r2SCAN gives the v_As^{×} defect (next to 2 Ga and 2 In) in Al3Ga2InAs6 (space group Pmm2) (24-atom cell) a mean outward relaxation of the nearest neighbours around the defect of -0.210 angstrom and a displacement d_max of the most displaced host atom of 0.519 angstrom. r2SCAN gives a neutral Pd-on-As antisite in La2PdZnAs2O2 (space group P-4m2) (32-atom cell) a mean outward relaxation of the nearest neighbours around the defect of -0.024 angstrom and a displacement d_max of the most displaced host atom of 0.179 angstrom. r2SCAN predicts that the v_In^{×} defect (site 4 of 6) in In6P2As3Sb (space group P3m1) (36-atom cell) has a mean outward relaxation of the nearest neighbours around the defect of -0.190 angstrom and a displacement d_max of the most displaced host atom of 2.786 angstrom. r2SCAN predicts that the v_Mo^{×} defect (site 1 of 2) in Mo4W3 (space group I4/mmm) (35-atom cell) has a mean outward relaxation of the nearest neighbours around the defect of -0.016 angstrom and a displacement d_max of the most displaced host atom of 0.027 angstrom.